isolated Ar⁰–Rb⁰ atom pair, lowest state found, a positive value means Rb is the positive end of the dipole; scalar-relativistic r2SCAN; permanent dipole moment (PDM) at R = 0.5 Å 0.46 D; permanent dipole moment (PDM) at R = 0.6 Å 1.04 D; permanent dipole moment (PDM) at R = 0.7 Å 0.76 D; permanent dipole moment (PDM) at R = 0.8 Å 0.60 D; permanent dipole moment (PDM) at R = 0.9 Å 0.44 D; permanent dipole moment (PDM) at R = 1 Å 0.41 D
low-density a-InGaZnO4 (ρ = 5.53 g/cm³), O atom (bonded to 2 In and 1 Ga; 2.79 Å from the defect) at interstitial H (charge -1; as H on metal; nearest metals In at 1.7 Å, Ga at 2.9 Å, In at 2.9 Å, Ga at 3.4 Å and Ga at 3.5 Å); r²SCAN (remark: not checked against measurements; a learned potential made the glass; usually not the lowest form at this charge; includes a lasting rearrangement of the glass; without the cell's charged background, about 0.2 eV higher per unit of positive charge; with the core hole its sign may differ); O 1s BE shift (initial state only) vs. mean O BE of the defect-free film -0.04 eV; O 1s binding energy shift in the initial-state approximation, relative to the same atom without the defect 0.02 eV
Al(CH3)3* + RhCl(CO)2* → Al(CH3)3Cl* + Rh(CO)2* on Rh(111); r2SCAN+rVV10//rev-vdW-DF2 (remark: the same calculation in rev-vdW-DF2 missed its lab check; only an estimate, as no saddle converged; the slab's lower magnetic state isn't used; the top lies below the separated reactants or products); activation energy relative to the separately adsorbed reactants 0.94 eV
c-C(CH2CH3)CH2CH2CH2CH on NiSi(111) with mixed Ni/Si termination; detailed balance with unit sticking on rev-vdW-DF2 (remark: this method missed its lab check on binding energies); log10 of the desorption rate constant in s⁻¹ at 200 °C 1.9; log10 of the desorption rate constant in s⁻¹ at 300 °C 4.8; log10 of the desorption rate constant in s⁻¹ at 400 °C 6.9
TiN(001)/monoclinic HfO2(010)/TiN(001) capacitor with excess oxygen (3.7 atoms/nm²), O atom (bonded to 4 Hf at 2.05 to 2.22 Å; 2.6 Å from the defect's centre; 4.5 Å into the monoclinic HfO2(010) from the electrode's outer plane) at interstitial O (2.0 Å into the monoclinic HfO2(010) from the electrode's outer plane) in a stack; r2SCAN ΔSCF (remark: atoms' shifts narrowly missed their lab check; one small model of the interface; includes a wider rearrangement of the stack; the oxide's binding energies are probably too high); binding energy of the oxygen 1s core level from the Fermi energy, calibrated using one experimental line 531.33 eV
clean Si(100) surface with the p(2×2) buckled-dimer reconstruction, one impact of a neutral 25 eV Ar atom, arriving at 90° to the surface plane, directed at a point 0.1 Å from the highest silicon atom, line of approach 0.10 Å from top Si and 1.82 Å from Si 1.4 Å down from the top, target at 0 K; r²SCAN (remark: not checked against measurements; one trajectory, not a mean); E(relaxed slab) + E(departed species at rest) − E(initial slab) − E(free projectile) 3.35 eV
CH2NH2 bound to the (001) face of β-Mo2N terminated by both molybdenum and nitrogen; rev-vdW-DF2 (remark: the program warned about an electronic state); net Bader charge of the adsorbate -0.34 e; adsorbate-induced work function change, one adsorbate per 1.08 nm² -0.50 eV; ω_max of the adsorbate (harmonic) 3413 cm⁻¹
a free-standing (011) film of 6 cation layers cut from polar orthorhombic (Pca21) HfO2, polar axis c, with 3 H2O taken up on each face and 1 × (H⁺ taken off on the positive face and H⁺ added on the negative face) per 37 Å² cell; r2SCAN+rVV10 (remark: not checked against measurements; some molecules are loosely bound and turn easily; sensitive to the arrangement of H); E_vac(P+ face) − E_vac(P− face) -0.21 eV; change in ionization potential relative to the bare film (from the bulk VBM, averaged over both surfaces) -0.08 eV
amorphous Si3N4 with 4.3×10¹⁴ cm⁻² NH2 and 4.3×10¹⁴ cm⁻² NH, reaction [C5H7O2]* + Ru(PhEt)(Et-chd) → [C5H7O2]Ru(PhEt)* + Et-chd (Ru(PhEt)(Et-chd) = (1-ethyl-1,4-cyclohexadiene)(ethylbenzene)ruthenium) at a full inhibitor layer of acetylacetone (enol) (bound by Hacac + NH2* → C5H7O2* + NH3; 3.4 per nm²), 1.16 nm² supercell; HSE06-D3(BJ)//r2SCAN+rVV10 (remark: not checked against measurements; its edge-sharing tetrahedra may be unusually reactive; one patch of a glass that a learned potential made; the slab has a lower form); overall reaction energy, separated reactants to separated products 2.22 eV
one Au atom on free-standing pristine graphene, at 6% biaxial tension, where it lands; r2SCAN+rVV10; QB(Au) -0.04 e; Au magnetic moment (Hirshfeld) 0.72 μ_B; total magnetisation 1 μ_B; shortest Au-C distance 2.23 Å
amorphous In-Ga-Zn oxide (In:Ga:Zn = 3:2:1), In atom (bonded to 6 O at 2.09 to 2.26 Å), defect-free, quenched sample 1; HSE06 on r2SCAN geometries (remark: such values missed their lab check, which had only other elements; a learned potential made the glass); ¹¹⁵In quadrupolar coupling constant C_Q -167 MHz
SiF2 on Si-terminated CoSi2(111); rev-vdW-DF2; adsorption zero-point energy difference, adsorbed minus free state 0.06 eV; net Bader charge of the adsorbate 0.08 e; adsorbate-induced work function change, one adsorbate per 1.12 nm² 0.21 eV; ω_max of the adsorbate (harmonic) 859 cm⁻¹
MoF5* + AlH2* → MoF4* + AlH2F* on Mo(110); RPBE//rev-vdW-DF2; activation energy relative to the separately adsorbed reactants 0.74 eV
1H-WSe2 monolayer, free-standing, with one top-side Se point vacancy and one In atom, adsorption from the upper side, relaxed; r2SCAN+rVV10 (remark: this method missed its lab check); signed height from the midplane of the layer, positive above 2.83 Å
Si46N32C26H28 model of a-SiCN:H at 21 at% H, reaction Si-H + HF → Si-F + H2 of one molecule with one Si-H bond, minimum over the sampled bonds of this type; r2SCAN on r2SCAN+rVV10 geometries (remark: barely checked against measurements; the glass is a bond-switching model; this glass's gap and easiest reactions may be those of defects; probably about 0.2 eV too low, to judge by coupled cluster on molecules; a higher saddle may lie on the way); saddle-point energy (isolated molecule + pristine glass taken as zero) 0.42 eV
amorphous InZnO_x (In/Zn = 1/2), O atom (bonded to 3 In and 1 Zn at 1.99 to 2.17 Å), defect-free, melt-quenched sample 1; r²SCAN (remark: such values missed their lab check; a learned potential made the glass); C_Q (e²qQ/h) of ¹⁷O 2.17 MHz; ηQ 0.79
m-ZrO2 (110) slab in vacuum (P21/c, 10 cation layers), without adsorbed species; r2SCAN on r2SCAN+rVV10 geometries (remark: not checked against measurements); surface energy σ (mean of both faces) 1.5 J/m^2; total energy relative to the bulk m-phase (P21/c) 359.6 meV per cation; size of the vacuum-level shift from one face to the other 0.00 eV
La-substituted wurtzite AlN (4.17% cation-site substitution), zero pressure, one Al46La2N48 SQS, single-domain state; PBEsol (remark: not checked against measurements); piezoelectric tensor element e33 1.64 C/m²; piezoelectric tensor element e31 -0.62 C/m²; piezoelectric tensor element e15 -0.45 C/m²; effective thin-film piezoelectric coefficient e31,f -1.15 C/m²
3C-SiC (F-43m) with Sn on 3.7% of the C sites (1.8×10²¹ cm⁻³), periodic array of neutral dopants, at the undoped r2SCAN lattice, no spin-orbit coupling; r²SCAN (remark: not checked against measurements; the valence band edge is ill-defined); computed mean energy of the second-lowest impurity band in the gap (above the valence band edge) 1.07 eV; computed bottom of the second-lowest impurity band in the gap (above the valence band edge) 0.68 eV; computed top of the second-lowest impurity band in the gap (above the valence band edge) 1.46 eV; filling of the second-lowest impurity band in the gap 100 %; share on Sn of the second-lowest impurity band in the gap 33 %; share on Sn's neighbors of the second-lowest impurity band in the gap 21 %
amorphous GeSe2; DD-PBE0 on r2SCAN+rVV10 cells (remark: a learned potential made the glass); computed E_gap with localized tail states counted 2.02 eV
amorphous Al2O3 surface bearing 7.2 OH groups per nm², reaction Mo(CO)6 → Mo(CO)5* + CO at a full inhibitor layer of ethanethiol (bound by EtSH + OH* → C2H5S* + H2O; 4.5 per nm²), 1.11 nm² supercell; optB88-vdW//r2SCAN+rVV10 (remark: not checked against measurements; from a constrained structure, not a true saddle; one patch of a glass that a learned potential made; the slab has a lower form); apparent activation energy relative to the separated reactants 2.15 eV; Ea from the adsorbed state 2.75 eV
fivefold site of GaF3(01-12), reaction Ga(NH3)* + NH3(g) → Ga(NH3)2* at a top Ga atom (originally bonded to 5 F), 2.01 nm² surface cell; ωB97M-V//r2SCAN+rVV10 (remark: not checked against measurements; a state may be metastable); ligand uptake energy (negative = exothermic) -0.29 eV
4H-SiC [P6_3mc], ruthenium at the carbon position, at the 2a Wyckoff position with 4 Si nearest neighbours, average distance 1.89 Å; DD-RSH-CAM; E_ZPL (electron capture, initial charge +1) 2.26 eV; reorganization energy for electron capture by the q = +1 defect 0.60 eV; mean phonon energy ħω for electron capture at q = +1 62 meV; classical barrier for nonradiative electron capture in the +1 charge state 1.16 eV; PL peak position for radiative electron capture by the +1 charge state 1.67 eV; 300 K emission peak width (FWHM) for capture of a CBM electron by the +1 charge state 0.50 eV
N on O's site in amorphous In-Ga-Zn oxide (In:Ga:Zn = 2:3:1), at an O site originally bonded to Ga at 1.91 Å, Zn at 1.95 Å, Zn at 1.98 Å, In at 2.20 Å; DD-PBE0 (remark: a learned potential made the glass; not checked against measurements, and a related check on crystals missed; one site in one model; includes a lasting rearrangement of the glass); (+/−) CTL below the CBM 1.56 eV; (+/−) CTL above the VBM 2.19 eV
the reaction 3 Ir(acac)3(g) + 7/2 H2(g) + 5 SiH4(g) → Ir3Si5(s) + 9 CH3CHCH2(g) + 9 CH2CO(g) + 9 H2O(g), acac: acetylacetonate; RPBE//rev-vdW-DF2 (remark: this method missed its lab check, putting depositions too far uphill); ΔEel for the reaction -2.59 eV; free energy of reaction, ΔGr, at 200 °C and a partial pressure of 1 bar for each gas -15.82 eV; free energy of reaction, ΔGr, at 300 °C and a partial pressure of 1 bar for each gas -18.65 eV; free energy of reaction, ΔGr, at 400 °C and a partial pressure of 1 bar for each gas -21.43 eV
Ru2 Si1 [Pnma], single Ru self-diffusion hop by the vacancy mechanism, jump distance 2.76 Å, (Δx, Δy, Δz) = (-0.18, -0.5, -0.22) fractional, start: Ru on 4c, dNN(Ru-Si) = 2.45 Å, end: Ru on 4c, dNN(Ru-Si) = 2.44 Å; PBEsol (remark: not checked against measurements); saddle-point energy relative to the initial state 1.95 eV; saddle-point energy relative to the final state of the forward jump 1.74 eV
amorphous SiO2 surface bearing 4.1 OH per square nanometer, etch step (*O)SiF3 + H2O(g) + H2O(g) → *OH + H2O(g) + SiF3(OH)(g) (H2O breaking the last Si-O back bond, with a second H2O as the proton's relay; once the site has reacted with 2 HF), at the silicon atom originally bound to fluorine at 1.56, 1.57 and 1.57 Å and to oxygen at 1.60 Å, with the 1.60 Å bond being cleaved, 1.45 nm² slab model; rev-vdW-DF2//r2SCAN+rVV10 (remark: r2SCAN+rVV10 missed its lab check on barriers; one patch of a glass that a learned potential made; one site of one small amorphous model; the surface is metastable, as it has a lower form); energy barrier from the adsorbed reactants to the transition state 0.68 eV; ETS (relative to separated reactants) -0.48 eV; energy barrier for the back reaction from the adsorbed product complex 0.30 eV; ΔE_overall (maximum of later-state minus earlier-state energy, incl. desorption) 1.25 eV
the reaction CH2OH* → CHOH* + H* on Ru(0001); r2SCAN+rVV10//rev-vdW-DF2 (remark: the same calculation in rev-vdW-DF2 missed its lab check); reaction barrier measured from the adsorbed reactant 0.27 eV
gas-phase dissociation RuMeCl3⁻ → RuMeCl2⁻ + Cl; ωB97M-V//ωB97X-D3(BJ) (remark: not checked against measurements; a ground state's spin is unsure); E_diss at 0 K 3.23 eV
unimolecular decomposition of CF3OCF3(g) to CF3OCF2(g) and F(g), parent molecule: bis(trifluoromethyl) ether; B2GP-PLYP-D3(BJ)//ωB97X-D3(BJ) (remark: not checked against measurements); 0 K bond dissociation energy 5.26 eV
Mg/Ta co-substituted wurtzite AlN with cation-site fractions of 25% Mg and 12.5% Ta, (0001) film, -1% biaxial strain, one Al30Mg12Ta6N48 SQS; r2SCAN+rVV10 (remark: not checked against measurements); lattice parameter a 3.185 Å; cell length c 5.097 Å
gaseous OsO3, name: osmium trioxide; ωB97M-V//ωB97X-D3(BJ); ionisation energy (vertical) 11.60 eV